Simulation summary

* sphalerite-type Al0.75Sc0.25N with Zn and Hf occupying 4.17% and 4.17% of the cation sublattice, respectively, unstressed, disorder represented by a single Al32Sc12Hf2Zn2N48 quasirandom cell: DFT-PBEsol (remark: not checked against measurements) a 4.524 Å
* GaN with dual cation substitution by Be (16.7%) and Zr (16.7%) in the layered-hexagonal (h-BN-type) phase, layers held planar, unstressed, disorder represented by a single Ga32Be8Zr8N48 quasirandom cell: DFT (LDA) (remark: not checked against measurements) a 3.278 Å, unit-cell edge c 4.702 Å
* rock-salt MgO with 1 Ga for Mg and 1 Li for Mg in 16 formula units, lowest arrangement found, stress-free, space group I4/mmm, pseudocubic axes a ≤ b ≤ c: DFT (LDA) (remark: not checked against measurements) lattice constant a 4.153 Å, length of lattice vector b 4.153 Å, cell parameter along the c axis 4.157 Å, Vf.u. 17.92 Å^3
* AlN with dual cation substitution by Ca (16.7%) and Hf (16.7%) in the layered-hexagonal (h-BN-type) phase, layers held planar, lattice-matched in plane to wurtzite (0001), biaxially strained by 0%, one SQS supercell (Al32Ca8Hf8N48): DFT (LDA) (remark: not checked against measurements) a 3.277 Å, unit-cell edge c 4.555 Å
* sphalerite-type AlN with Zn and Ge occupying 4.17% and 4.17% of the cation sublattice, respectively, unstressed, disorder represented by a single Al44Zn2Ge2N48 quasirandom cell: DFT-r2SCAN (remark: not checked against measurements) a 4.382 Å
* NaCl-type Al0.67Sc0.33N with 2.08% Zn and 2.08% Si substitution on the cation sublattice, unstressed, disorder represented by a single Al30Sc16SiZnN48 quasirandom cell: r2SCAN+rVV10 (remark: not checked against measurements) a 4.215 Å
* Hf0.5Zr0.5O2 (polar orthorhombic Pca2₁) doped with Mg on 6.25% of the cation sublattice and charge-balanced by vacancies on 3.12% of O sites, (111)-oriented film at -2% biaxial strain, single Hf15Zr15Mg2O62 special quasirandom structure: DFT (LDA) (remark: not checked against measurements) a 5.136 Å, unit-cell dimension along the b axis 4.978 Å, unit-cell edge c 4.991 Å
* BN (boron nitride) (P6_3mc), wurtzite-type crystal structure: DFT-PBEsol lattice constant a 2.542 Å, unit-cell edge length c 4.204 Å
* NaCl-type AlN with 12.5% Ga and 12.5% Y substitution on the cation sublattice, unstressed, disorder represented by a single Al36Ga6Y6N48 quasirandom cell: DFT-r2SCAN (remark: not checked against measurements) a 4.207 Å
* rutile cell of 16 TiO2 formula units with substitution of 1 Er for Ti and 1 F for O, space group Cm, lowest-energy configuration sampled, fully relaxed at zero pressure, a ≤ b in the parent rutile frame: DFT (LDA) (remark: not checked against measurements; the rutile cell can't hold a distortion that may lower it) lattice constant a 4.575 Å, length of lattice vector b 4.575 Å, cell parameter along the c axis 2.953 Å, Vf.u. 30.90 Å^3, maximum lattice angle deviation from 90° 0.1 deg
* rock-salt MgO supercell with 4 of its 16 Mg atoms replaced by Cd, one special quasirandom structure, stress-free, space group P1, pseudo-cubic axes ordered a ≤ b ≤ c: DFT-PBEsol (remark: not checked against measurements) lattice constant a 4.355 Å, length of lattice vector b 4.356 Å, cell parameter along the c axis 4.364 Å, Vf.u. 20.70 Å^3, maximum lattice angle deviation from 90° 0.4 deg
* zinc blende ZnO with Ca on 41.7% of the cation sites, stress-free, one quasi-random Zn28Ca20O48 cell: DFT-r2SCAN (remark: not checked against measurements) a 4.801 Å
* layered hexagonal (held flat) GaN with Lu on 33.3% of the cation sites, clamped to the wurtzite phase's (0001) plane at -3% biaxial strain, one quasi-random Ga32Lu16N48 cell: DFT-PBEsol (remark: not checked against measurements) a 3.258 Å, unit-cell edge c 5.841 Å
* zinc blende GaN with Mg on 25% of the cation sites and Sn on 25% of the cation sites, stress-free, one quasi-random Ga24Mg12Sn12N48 cell: DFT (LDA) (remark: not checked against measurements) a 4.616 Å
* Ga/P co-substituted Pca2₁ Hf0.5Zr0.5O2 (Ga on 3.12% of cation sites, P on 3.12% of cation sites), unstressed, disorder represented by a single Hf15Zr15GaPO64 quasirandom cell: DFT-HSE06 (remark: not checked against measurements) a 5.278 Å, unit-cell dimension along the b axis 5.042 Å, unit-cell edge c 5.073 Å
* Li and Zr co-doped wurtzite GaN (8.33% and 16.7% of cation sites, respectively), unstressed, disorder represented by a single Ga36Zr8Li4N48 quasirandom cell: DFT-PBEsol (remark: not checked against measurements) a 3.268 Å, unit-cell edge c 5.183 Å
* layered hexagonal (held flat) BeO with Zn on 25% of the cation sites, stress-free, one quasi-random Be36Zn12O48 cell: r2SCAN+rVV10 (remark: not checked against measurements) a 2.843 Å, unit-cell edge c 5.019 Å
* (Ga, Nb) co-doped BaZrO3 perovskite (1 Ga and 1 Nb on Zr sites per 8 f.u.), most stable configuration found, fully relaxed, C2/m symmetry, pseudocubic a ≤ b ≤ c: r2SCAN+rVV10 (remark: not checked against measurements; its symmetry isn't settled) lattice constant a 4.148 Å, length of lattice vector b 4.148 Å, cell parameter along the c axis 4.175 Å, Vf.u. 71.84 Å^3, mean octahedron–anion–octahedron bond angle 179.6 deg
* polar orthorhombic (Pca21) HfO2 with La on 12.5% of the cation sites and compensating vacancies on 3.12% of the O sites, with the dopants filling adjacent cation planes in turn, normal to the polar phase's b axis, Hf28La4O62 cell at its equilibrium lattice parameters: DFT (LDA) (remark: not checked against measurements) a 5.216 Å, unit-cell dimension along the b axis 5.065 Å, unit-cell edge c 5.074 Å
* polar orthorhombic (Pca21) ZrO2 with Sc on 12.5% of the cation sites and Mo on 6.25% of the cation sites, stress-free, one quasi-random Zr26Sc4Mo2O64 cell: DFT (LDA) (remark: not checked against measurements) a 5.204 Å, unit-cell dimension along the b axis 4.995 Å, unit-cell edge c 5.015 Å
* ZnS (wurtzite), Ca content 33.3% of cation sites, unstressed, disorder represented by a single Zn32Ca16S48 quasirandom cell: DFT (LDA) (remark: not checked against measurements) a 3.952 Å, unit-cell edge c 6.148 Å
* polar orthorhombic (Pca21) Hf0.25Zr0.75O2 with La on 12.5% of the cation sites and compensating vacancies on 3.12% of the O sites, stress-free, one quasi-random Zr21Hf7La4O62 cell: DFT-PBEsol (remark: not checked against measurements; the polar phase is strongly distorted) a 5.251 Å, unit-cell dimension along the b axis 5.120 Å, unit-cell edge c 5.174 Å
* Si-doped layered hexagonal Zn0.67Mg0.33O with charge-compensating cation vacancies (Si on 2.08%, vacancies on 2.08% of cation sites), layers held flat, unstressed, disorder represented by a single Zn30Mg16SiO48 quasirandom cell: DFT-r2SCAN (remark: not checked against measurements) a 3.450 Å, unit-cell edge c 4.326 Å
* Ca-doped rocksalt ZnS with 25% of the cation sites substituted, unstressed, disorder represented by a single Zn36Ca12S48 quasirandom cell: r2SCAN+rVV10 (remark: not checked against measurements) a 5.305 Å